Calculated properties

formula & space group & system & theory & remark & theoretical energy gap [eV] & experimental value \\
\hline
Cs2Ni3P2I2 & Fmm2 & at 1 GPa & WC & - & 1.22 & - \\
MgScYO4 & Aem2 & at 6 GPa & LAK & - & 4.29 & - \\
CaMg$_2$Bi$_2$ & P$\bar{3}$m1, #164 & - & PBE0@PBE & - & 1.57 & - \\
GaAl4Sb5 & Imm2 & -1.5% biaxial strain in the (010) plane & HSE06@PBE & - & 1.47 & Al0.8Ga0.2Sb (alloy, F-43m): band gap = 1.49 eV (300 K, cast ingot, p-type 8.6e17 to 2.8e18 cm-3, optical) \\
Sc$_4$AlN$_5$ & Immm, #71 & - & HSE03 & - & 1.07 & - \\
Sr6CN2Te & P4/mmm & - & DFT (PBEsol) & doubtful: the gap is so narrow that the bands may be crossed or inverted & 0.11 & - \\
monoclinic ordered In0.5Ga0.5AlO3 & #8 & (010) biaxial strain, ε = +4.5% & mBJ & - & 4.13 & - \\
MgCu2 & P6/mmm & - & r2SCAN meta-GGA & - & 0.00 & MgCu2 (Fd-3m): band gap = 0 eV (metallic, no gap) \\
Sn2SeS & - & sheet & HSEsol & - & 1.50 & - \\
As4SeS & Pc & at 2 GPa & r2SCAN meta-GGA & - & 0.00 & - \\
In$_2$GaAlSb$_4$ & R3m, #160 & -1.5% uniaxial deformation along [11$\bar{2}$0] & AM05 & - & 0.00 & - \\
cubic cesium iodide & - & - & GW (G₀W₀@PBE) & - & 5.51 & band gap = 6.0 eV \\